Relaxed structures from a DFT study of Al(CH3)2Cl adsorbed on Al-terminated NiAl(100)

They can include metastable forms and reference structures, such as a clean host or a free molecule. Learned potentials proposed many of the starting structures, and made any amorphous part.

A slab (Al49C2ClH6Ni36), relaxed in rev-vdW-DF2 with the first 48 atoms held:
94
Lattice="10.3862 0 0 -3.9947 9.5872 0 0 0 27.5" pbc="T T F"
Al 1.997 0.4 6
Al 5.992 1.198 6
Al -0.399 1.997 6
Al 3.595 2.796 6
Al 7.59 3.595 6
Al 1.198 4.394 6
Al 5.193 5.193 6
Al -1.198 5.992 6
Al 2.796 6.791 6
Al 6.791 7.59 6
Al 0.399 8.389 6
Al 4.394 9.188 6
Ni 0 0 7.44
Ni 3.995 0.799 7.44
Ni 7.989 1.598 7.44
Ni 1.598 2.397 7.44
Ni 5.593 3.196 7.44
Ni -0.799 3.995 7.44
Ni 3.196 4.794 7.44
Ni 7.19 5.593 7.44
Ni 0.799 6.392 7.44
Ni 4.794 7.19 7.44
Ni -1.598 7.989 7.44
Ni 2.397 8.788 7.44
Al 1.997 0.4 8.881
Al 5.992 1.198 8.881
Al -0.399 1.997 8.881
Al 3.595 2.796 8.881
Al 7.59 3.595 8.881
Al 1.198 4.394 8.881
Al 5.193 5.193 8.881
Al -1.198 5.992 8.881
Al 2.796 6.791 8.881
Al 6.791 7.59 8.881
Al 0.399 8.389 8.881
Al 4.394 9.188 8.881
Ni 0 0 10.321
Ni 3.995 0.799 10.321
Ni 7.989 1.598 10.321
Ni 1.598 2.397 10.321
Ni 5.593 3.196 10.321
Ni -0.799 3.995 10.321
Ni 3.196 4.794 10.321
Ni 7.19 5.593 10.321
Ni 0.799 6.392 10.321
Ni 4.794 7.19 10.321
Ni -1.598 7.989 10.321
Ni 2.397 8.788 10.321
Al -1.186 6.002 11.747
Al 2.01 0.417 11.754
Al 5.994 1.194 11.772
Al -0.431 1.995 11.756
Al 3.599 2.812 11.793
Al 7.567 3.583 11.767
Al 1.213 4.408 11.761
Al 5.193 5.161 11.794
Al 2.815 6.786 11.772
Al 6.775 7.591 11.764
Al 0.406 8.392 11.774
Al 4.397 9.181 11.767
Ni 0.037 0.027 13.192
Ni 4.024 0.807 13.244
Ni 1.537 2.414 13.199
Ni -0.805 4.008 13.156
Ni 7.226 5.612 13.187
Ni -1.617 8.009 13.195
Ni 7.922 1.595 13.296
Ni 3.187 4.822 13.334
Ni 0.835 6.406 13.253
Ni 4.803 7.127 13.313
Ni 2.395 8.783 13.263
Ni 5.609 3.08 13.356
Al 4.462 9.184 14.531
Al 1.995 0.432 14.604
Al -0.438 2.009 14.604
Al 3.528 2.784 14.619
Al 7.635 3.646 14.589
Al 1.143 4.385 14.599
Al 5.256 5.125 14.619
Al -1.186 5.995 14.592
Al 6.818 7.6 14.616
Al 0.303 8.367 14.626
Al 2.796 6.823 14.665
Al 5.966 1.082 14.798
H 6.874 2.016 16.739
C 6.157 1.185 16.9
Cl 2.829 7.141 17.005
Al 1.067 8.764 16.983
H 5.342 1.635 17.492
H 6.764 0.532 17.562
C 0.43 8.809 18.837
H -0.34 9.586 18.969
H -0.025 7.843 19.104
H 1.241 9.01 19.555

A slab (Al49C2ClH6Ni36), relaxed in rev-vdW-DF2 with the first 48 atoms held:
94
Lattice="10.3862 0 0 -3.9947 9.5872 0 0 0 27.5" pbc="T T F"
Al 1.997 0.4 6
Al 5.992 1.198 6
Al -0.399 1.997 6
Al 3.595 2.796 6
Al 7.59 3.595 6
Al 1.198 4.394 6
Al 5.193 5.193 6
Al -1.198 5.992 6
Al 2.796 6.791 6
Al 6.791 7.59 6
Al 0.399 8.389 6
Al 4.394 9.188 6
Ni 0 0 7.44
Ni 3.995 0.799 7.44
Ni 7.989 1.598 7.44
Ni 1.598 2.397 7.44
Ni 5.593 3.196 7.44
Ni -0.799 3.995 7.44
Ni 3.196 4.794 7.44
Ni 7.19 5.593 7.44
Ni 0.799 6.392 7.44
Ni 4.794 7.19 7.44
Ni -1.598 7.989 7.44
Ni 2.397 8.788 7.44
Al 1.997 0.4 8.881
Al 5.992 1.198 8.881
Al -0.399 1.997 8.881
Al 3.595 2.796 8.881
Al 7.59 3.595 8.881
Al 1.198 4.394 8.881
Al 5.193 5.193 8.881
Al -1.198 5.992 8.881
Al 2.796 6.791 8.881
Al 6.791 7.59 8.881
Al 0.399 8.389 8.881
Al 4.394 9.188 8.881
Ni 0 0 10.321
Ni 3.995 0.799 10.321
Ni 7.989 1.598 10.321
Ni 1.598 2.397 10.321
Ni 5.593 3.196 10.321
Ni -0.799 3.995 10.321
Ni 3.196 4.794 10.321
Ni 7.19 5.593 10.321
Ni 0.799 6.392 10.321
Ni 4.794 7.19 10.321
Ni -1.598 7.989 10.321
Ni 2.397 8.788 10.321
Al 5.181 5.183 11.747
Al 1.995 0.404 11.772
Al 5.98 1.181 11.754
Al -0.402 2.004 11.767
Al 3.589 2.794 11.775
Al 7.606 3.594 11.764
Al 1.18 4.4 11.773
Al -1.198 6.024 11.794
Al 2.781 6.777 11.761
Al 6.814 7.601 11.767
Al 0.395 8.373 11.794
Al 4.425 9.19 11.755
Ni 3.966 0.792 13.243
Ni 7.953 1.57 13.193
Ni 5.612 3.175 13.195
Ni 7.155 5.573 13.188
Ni 4.8 7.176 13.155
Ni 2.458 8.771 13.198
Ni 0.066 0.003 13.296
Ni 1.599 2.403 13.263
Ni -0.807 4.059 13.313
Ni 3.16 4.779 13.255
Ni 0.809 6.363 13.334
Ni -1.614 8.106 13.357
Al -0.467 2.001 14.531
Al 5.995 1.166 14.605
Al 3.691 2.819 14.627
Al 7.563 3.585 14.616
Al 5.181 5.19 14.591
Al -1.262 6.06 14.618
Al 2.852 6.8 14.6
Al 6.746 7.539 14.589
Al 0.466 8.402 14.62
Al 4.433 9.175 14.605
Al 1.199 4.362 14.667
Al 2.024 0.517 14.796
H -2.881 9.169 16.73
C 1.828 0.414 16.9
Al 2.925 2.409 16.981
Cl 1.166 4.041 17.005
H -1.356 9.55 17.498
H 1.214 1.063 17.56
C 3.558 2.37 18.836
H 4.324 1.59 18.976
H 4.018 3.336 19.098
H 2.745 2.179 19.553

A slab (Al49C2ClH6Ni36), relaxed in rev-vdW-DF2 with the first 48 atoms held:
94
Lattice="10.3862 0 0 -3.9947 9.5872 0 0 0 27.5" pbc="T T F"
Al 1.997 0.4 6
Al 5.992 1.198 6
Al -0.399 1.997 6
Al 3.595 2.796 6
Al 7.59 3.595 6
Al 1.198 4.394 6
Al 5.193 5.193 6
Al -1.198 5.992 6
Al 2.796 6.791 6
Al 6.791 7.59 6
Al 0.399 8.389 6
Al 4.394 9.188 6
Ni 0 0 7.44
Ni 3.995 0.799 7.44
Ni 7.989 1.598 7.44
Ni 1.598 2.397 7.44
Ni 5.593 3.196 7.44
Ni -0.799 3.995 7.44
Ni 3.196 4.794 7.44
Ni 7.19 5.593 7.44
Ni 0.799 6.392 7.44
Ni 4.794 7.19 7.44
Ni -1.598 7.989 7.44
Ni 2.397 8.788 7.44
Al 1.997 0.4 8.881
Al 5.992 1.198 8.881
Al -0.399 1.997 8.881
Al 3.595 2.796 8.881
Al 7.59 3.595 8.881
Al 1.198 4.394 8.881
Al 5.193 5.193 8.881
Al -1.198 5.992 8.881
Al 2.796 6.791 8.881
Al 6.791 7.59 8.881
Al 0.399 8.389 8.881
Al 4.394 9.188 8.881
Ni 0 0 10.321
Ni 3.995 0.799 10.321
Ni 7.989 1.598 10.321
Ni 1.598 2.397 10.321
Ni 5.593 3.196 10.321
Ni -0.799 3.995 10.321
Ni 3.196 4.794 10.321
Ni 7.19 5.593 10.321
Ni 0.799 6.392 10.321
Ni 4.794 7.19 10.321
Ni -1.598 7.989 10.321
Ni 2.397 8.788 10.321
Al 2.009 0.392 11.777
Al 5.98 1.193 11.782
Al -0.399 1.997 11.798
Al 3.588 2.784 11.772
Al 7.586 3.598 11.762
Al 1.198 4.381 11.763
Al 5.194 5.193 11.751
Al -1.198 6.005 11.781
Al 2.79 6.796 11.756
Al 6.8 7.601 11.772
Al 0.398 8.39 11.786
Al 4.405 9.193 11.763
Ni 7.983 1.607 13.235
Ni 5.583 3.212 13.223
Ni -0.81 3.996 13.237
Ni 3.203 4.81 13.206
Ni 7.172 5.594 13.223
Ni 0.82 6.363 13.246
Ni 4.781 7.178 13.209
Ni 2.432 8.78 13.248
Ni 0.036 0.026 13.279
Ni 3.967 0.787 13.332
Ni 1.586 2.354 13.28
Ni -1.597 8.019 13.331
Al 5.996 1.208 14.617
Al 3.598 2.837 14.589
Al 7.574 3.605 14.612
Al 1.206 4.366 14.586
Al 5.187 5.197 14.617
Al -1.205 5.985 14.617
Al 2.812 6.78 14.617
Al 6.755 7.571 14.588
Al 0.449 8.356 14.613
Al 4.423 9.194 14.584
Al 1.982 0.409 14.715
Al -0.453 2.033 14.757
Cl 1.993 0.398 16.996
Al -0.051 1.74 17.346
H 5.083 9.071 17.726
H 1.524 3.775 17.778
C 9.151 0.447 18.259
H 8.127 0.849 18.347
C 0.662 3.321 18.294
H -0.112 4.102 18.386
H 9.508 0.23 19.279
H 0.989 3.06 19.314

A slab (Al49C2ClH6Ni36), relaxed in rev-vdW-DF2 with the first 48 atoms held:
94
Lattice="10.3862 0 0 -3.9947 9.5872 0 0 0 27.5" pbc="T T F"
Al 1.997 0.4 6
Al 5.992 1.198 6
Al -0.399 1.997 6
Al 3.595 2.796 6
Al 7.59 3.595 6
Al 1.198 4.394 6
Al 5.193 5.193 6
Al -1.198 5.992 6
Al 2.796 6.791 6
Al 6.791 7.59 6
Al 0.399 8.389 6
Al 4.394 9.188 6
Ni 0 0 7.44
Ni 3.995 0.799 7.44
Ni 7.989 1.598 7.44
Ni 1.598 2.397 7.44
Ni 5.593 3.196 7.44
Ni -0.799 3.995 7.44
Ni 3.196 4.794 7.44
Ni 7.19 5.593 7.44
Ni 0.799 6.392 7.44
Ni 4.794 7.19 7.44
Ni -1.598 7.989 7.44
Ni 2.397 8.788 7.44
Al 1.997 0.4 8.881
Al 5.992 1.198 8.881
Al -0.399 1.997 8.881
Al 3.595 2.796 8.881
Al 7.59 3.595 8.881
Al 1.198 4.394 8.881
Al 5.193 5.193 8.881
Al -1.198 5.992 8.881
Al 2.796 6.791 8.881
Al 6.791 7.59 8.881
Al 0.399 8.389 8.881
Al 4.394 9.188 8.881
Ni 0 0 10.321
Ni 3.995 0.799 10.321
Ni 7.989 1.598 10.321
Ni 1.598 2.397 10.321
Ni 5.593 3.196 10.321
Ni -0.799 3.995 10.321
Ni 3.196 4.794 10.321
Ni 7.19 5.593 10.321
Ni 0.799 6.392 10.321
Ni 4.794 7.19 10.321
Ni -1.598 7.989 10.321
Ni 2.397 8.788 10.321
Al 1.211 4.402 11.736
Al -1.196 6.006 11.736
Al 1.983 0.404 11.783
Al 5.987 1.212 11.777
Al -0.425 1.977 11.773
Al 3.603 2.793 11.771
Al 7.581 3.564 11.773
Al 5.202 5.182 11.783
Al 2.81 6.8 11.77
Al 6.784 7.596 11.771
Al 0.403 8.405 11.77
Al 4.409 9.188 11.777
Ni 1.548 2.433 13.182
Ni -0.776 4.028 13.153
Ni 3.199 4.806 13.216
Ni 7.243 5.561 13.181
Ni 0.809 6.405 13.168
Ni -1.588 7.997 13.216
Ni 2.42 8.823 13.191
Ni 4.005 0.79 13.284
Ni 7.945 1.532 13.337
Ni 4.78 7.198 13.286
Ni 5.595 3.148 13.352
Ni 6.346 9.571 13.353
Al 1.986 0.424 14.612
Al -0.411 2.057 14.589
Al 3.517 2.817 14.575
Al 7.649 3.608 14.589
Al 1.183 4.424 14.594
Al 5.221 5.192 14.613
Al -1.164 5.989 14.593
Al 6.84 7.525 14.576
Al 0.38 8.335 14.65
Al 5.944 1.157 14.741
Al 2.754 6.751 14.652
Al 4.372 9.129 14.742
Al 2.249 8.571 16.577
C 5.928 1.252 16.857
H 4.943 1.741 16.941
H 5.309 8.443 16.929
C 4.466 9.151 16.858
H 8.836 0.588 17.019
H 6.72 2.006 17.005
H 5.961 0.657 17.794
H 3.911 8.925 17.793
Cl 1.74 7.813 18.548

A slab (Al49C2ClH6Ni36), relaxed in rev-vdW-DF2 with the first 48 atoms held:
94
Lattice="10.3862 0 0 -3.9947 9.5872 0 0 0 27.5" pbc="T T F"
Al 1.997 0.4 6
Al 5.992 1.198 6
Al -0.399 1.997 6
Al 3.595 2.796 6
Al 7.59 3.595 6
Al 1.198 4.394 6
Al 5.193 5.193 6
Al -1.198 5.992 6
Al 2.796 6.791 6
Al 6.791 7.59 6
Al 0.399 8.389 6
Al 4.394 9.188 6
Ni 0 0 7.44
Ni 3.995 0.799 7.44
Ni 7.989 1.598 7.44
Ni 1.598 2.397 7.44
Ni 5.593 3.196 7.44
Ni -0.799 3.995 7.44
Ni 3.196 4.794 7.44
Ni 7.19 5.593 7.44
Ni 0.799 6.392 7.44
Ni 4.794 7.19 7.44
Ni -1.598 7.989 7.44
Ni 2.397 8.788 7.44
Al 1.997 0.4 8.881
Al 5.992 1.198 8.881
Al -0.399 1.997 8.881
Al 3.595 2.796 8.881
Al 7.59 3.595 8.881
Al 1.198 4.394 8.881
Al 5.193 5.193 8.881
Al -1.198 5.992 8.881
Al 2.796 6.791 8.881
Al 6.791 7.59 8.881
Al 0.399 8.389 8.881
Al 4.394 9.188 8.881
Ni 0 0 10.321
Ni 3.995 0.799 10.321
Ni 7.989 1.598 10.321
Ni 1.598 2.397 10.321
Ni 5.593 3.196 10.321
Ni -0.799 3.995 10.321
Ni 3.196 4.794 10.321
Ni 7.19 5.593 10.321
Ni 0.799 6.392 10.321
Ni 4.794 7.19 10.321
Ni -1.598 7.989 10.321
Ni 2.397 8.788 10.321
Al 5.971 1.169 11.75
Al 3.59 2.77 11.74
Al 7.603 3.611 11.735
Al 5.217 5.213 11.735
Al 1.998 0.371 11.788
Al -0.396 1.993 11.75
Al 1.201 4.413 11.762
Al -1.197 6.025 11.79
Al 2.78 6.799 11.767
Al 6.821 7.604 11.824
Al 0.377 8.38 11.807
Al 4.385 9.175 11.764
Ni 7.956 1.593 13.129
Ni 5.593 3.204 13.11
Ni 3.266 4.772 13.144
Ni 1.594 2.422 13.207
Ni -0.787 4.001 13.222
Ni 7.216 5.607 13.248
Ni 4.78 7.186 13.202
Ni 10.373 0.001 13.28
Ni 3.989 0.771 13.304
Ni 0.781 6.403 13.315
Ni 2.381 8.771 13.312
Ni -1.609 7.991 13.587
Al 7.542 3.547 14.538
Al 1.945 0.557 14.613
Al 6.007 1.26 14.582
Al -0.474 2.035 14.563
Al 3.648 2.828 14.567
Al 1.284 4.37 14.593
Al 5.221 5.158 14.594
Al 2.844 6.715 14.588
Al 4.367 9.222 14.622
Al -1.182 5.831 14.671
Al 0.478 8.399 14.72
Al 6.61 7.559 14.78
Al -1.661 7.868 16.203
H -2.094 5.069 16.927
C -1.284 5.811 16.862
C 0.395 8.295 16.902
Cl 1.895 0.563 16.953
H -0.311 5.31 17.018
H 1.119 7.478 17.046
H 0.907 9.268 16.989
H -1.419 6.404 17.794
H -0.225 8.292 17.822
